* amorphous In-Ga-Zn oxide (In:Ga:Zn = 10:1:1), In atom (with a share of the trapped electrons; neighbours O at 2.16, 2.22, 2.26 and 2.28 Å; nearest metal In at 2.87 Å; 1.91 Å from the defect) at an O vacancy with one H 2.3 Å away (charge -1; as H on metal; the missing O was bonded to 3 In; the metals nearest to the vacant site are In at 1.5 Å, In at 1.9 Å, In at 2.3 Å, In at 3.1 Å and In at 3.5 Å): r2SCAN ΔSCF (remark: not checked against measurements; a learned potential made the glass; it may ionize in a larger cell; metals trap two of the electrons, and in HSE06 such forms are almost never as stable as charge +1; without the cell's charged background, about 0.2 eV higher per unit of positive charge) ΔBE(In 3d) relative to the In mean in the defect-free film -0.14 eV
* amorphous phase of In-Ga-Zn-O with 5:1:6 cation stoichiometry, In atom (with a share of the trapped electrons; neighbours O at 2.13, 2.13 and 2.22 Å; nearest metal Ga at 2.95 Å; 1.57 Å from the defect) at an O vacancy (charge 0; the missing O was bonded to 2 In and 1 Ga; nearest metals In at 1.6 Å, Ga at 1.7 Å, In at 2.4 Å, Zn at 3.3 Å and In at 3.6 Å): HSE06 ΔSCF on r2SCAN geometries (remark: not checked against measurements; a learned potential made the glass; it may ionize in a larger cell) ΔBE(In 3d) relative to the In mean in the defect-free film -0.59 eV
* a-InGaO (In:Ga = 3:1), In atom (with a share of the trapped electrons; neighbours O at 2.04, 2.23, 2.25, 2.37 and 2.39 Å; nearest metal In at 2.87 Å; 1.96 Å from the defect) at an O vacancy (charge 0; the missing O was bonded to 3 In and 1 Ga; nearest metals In at 1.8 Å, In at 2.0 Å, Ga at 2.1 Å, In at 2.7 Å and Ga at 3.7 Å): r2SCAN ΔSCF (remark: not checked against measurements; a learned potential made the glass; it may ionize in a larger cell) ΔBE(In 3d) relative to the In mean in the defect-free film -0.65 eV
* amorphous In-Zn oxide (In:Zn = 2:1), In atom (neighbours O at 2.07, 2.11, 2.21 and 2.24 Å; H at 1.75 Å; nearest metal Zn at 3.25 Å; 1.75 Å from the defect) at an O vacancy holding two H (charge 0; as two H on metals; the missing O was bonded to 4 In; nearest metals In at 2.1 Å, In at 2.3 Å, In at 2.4 Å, In at 2.8 Å and Zn at 3.7 Å): LAK ΔSCF on r2SCAN geometries (remark: not checked against measurements; a learned potential made the glass) ΔBE(In 3d) relative to the In mean in the defect-free film 0.04 eV
* a-InGaO (In:Ga = 1:1), In atom (with a share of the trapped electrons; neighbours O at 2.13, 2.14, 2.24 and 2.35 Å; nearest metal In at 2.79 Å; 2.84 Å from the defect) at interstitial H (charge -1; as a hydroxyl; nearest metals Ga at 2.6 Å, In at 2.7 Å, In at 2.9 Å, In at 2.9 Å and Ga at 2.9 Å): LAK ΔSCF on r2SCAN geometries (remark: not checked against measurements; a learned potential made the glass; metals trap two of the electrons, and in HSE06 such forms are almost never as stable as charge +1; without the cell's charged background, about 0.2 eV higher per unit of positive charge) ΔBE(In 3d) relative to the In mean in the defect-free film -0.26 eV
* a-InZnO (In:Zn = 5:1), In atom (with a share of the trapped electrons; neighbours O at 2.13, 2.27, 2.31, 2.34 and 2.49 Å; nearest metal Zn at 2.78 Å; 1.79 Å from the defect) at an O vacancy with one H 2.3 Å away (charge -1; as H on metal; the missing O was bonded to 1 In and 2 Zn; the metals nearest to the vacant site are Zn at 1.5 Å, Zn at 1.6 Å, In at 1.8 Å, In at 3.0 Å and In at 3.7 Å): r2SCAN ΔSCF (remark: not checked against measurements; a learned potential made the glass; it may ionize in a larger cell; metals trap two of the electrons, and in HSE06 such forms are almost never as stable as charge +1; without the cell's charged background, about 0.2 eV higher per unit of positive charge) ΔBE(In 3d) relative to the In mean in the defect-free film -0.34 eV
* amorphous In-Zn oxide (In:Zn = 1:2), In atom (neighbours O at 2.12, 2.14, 2.15, 2.30 and 2.34 Å; nearest metal Zn at 3.18 Å), defect-free, quenched sample 7: r2SCAN ΔSCF (remark: not checked against measurements; a learned potential made the glass) ΔBE(In 3d) relative to the In mean in the defect-free film 0.54 eV
* a-InZnO (In:Zn = 1:1), In atom (neighbours O at 2.07, 2.07, 2.22 and 2.33 Å; H at 1.89 Å; nearest metal Zn at 3.08 Å; 1.89 Å from the defect) at an O vacancy holding two H (charge 0; as two H on metals; the missing O was bonded to 2 In and 2 Zn; nearest metals Zn at 2.0 Å, In at 2.1 Å, Zn at 2.5 Å, In at 2.7 Å and In at 3.4 Å): HSE06 ΔSCF on r2SCAN geometries (remark: not checked against measurements; a learned potential made the glass; the structure isn't a minimum in HSE06) ΔBE(In 3d) relative to the In mean in the defect-free film 0.06 eV
* a-InGaO (In:Ga = 2:1), In atom (with a share of the trapped electrons; neighbours O at 2.09, 2.23, 2.31 and 2.49 Å; nearest metal Ga at 3.34 Å; 3.39 Å from the defect) at interstitial H (charge -1; as a hydroxyl; nearest metals Ga at 2.6 Å, In at 2.7 Å, In at 2.7 Å, In at 2.8 Å and Ga at 3.0 Å): LAK ΔSCF on r2SCAN geometries (remark: not checked against measurements; a learned potential made the glass; it may ionize in a larger cell; metals trap two of the electrons, and in HSE06 such forms are almost never as stable as charge +1; without the cell's charged background, about 0.2 eV higher per unit of positive charge) ΔBE(In 3d) relative to the In mean in the defect-free film -1.11 eV
* amorphous In-Ga-Zn oxide (In:Ga:Zn = 2:1:1), In atom (with a share of the trapped electrons; neighbours O at 2.16, 2.24, 2.26 and 2.27 Å; nearest metal In at 2.87 Å; 1.71 Å from the defect) at an O vacancy with one H 2.6 Å away (charge -1; as H on metal; the missing O was bonded to 3 In; the metals nearest to the vacant site are In at 1.7 Å, In at 1.8 Å, In at 2.3 Å, In at 3.1 Å and Ga at 3.4 Å): r2SCAN ΔSCF (remark: not checked against measurements; a learned potential made the glass; it may ionize in a larger cell; metals trap two of the electrons, and in HSE06 such forms are almost never as stable as charge +1; without the cell's charged background, about 0.2 eV higher per unit of positive charge) ΔBE(In 3d) relative to the In mean in the defect-free film -0.49 eV
* amorphous phase of In-Ga-Zn-O with 5:1:3 cation stoichiometry, In atom (with a share of the trapped electrons; neighbours O at 2.08, 2.10, 2.13 and 2.30 Å; nearest metal In at 2.94 Å; 3.59 Å from the defect) at interstitial H (charge -1; as a hydroxyl; nearest metals Zn at 2.3 Å, Zn at 2.4 Å, In at 2.5 Å, Zn at 2.7 Å and Ga at 2.8 Å): HSE06 ΔSCF on r2SCAN geometries (remark: not checked against measurements; a learned potential made the glass; the structure isn't a minimum in HSE06; it may ionize in a larger cell; metals trap two of the electrons, and in HSE06 such forms are almost never as stable as charge +1; includes a lasting rearrangement of the glass; without the cell's charged background, about 0.2 eV higher per unit of positive charge) ΔBE(In 3d) relative to the In mean in the defect-free film -0.93 eV